| crystal | symmetry | case | method | surface energy [J/m2] |
|---|---|---|---|---|
| hexagonal Sc₂MgN(112̄0) surface | P6₃/mmc, No. 194 | 4.8 Å thick | PET-OMat-S (machine-learned potential) | 1.21 |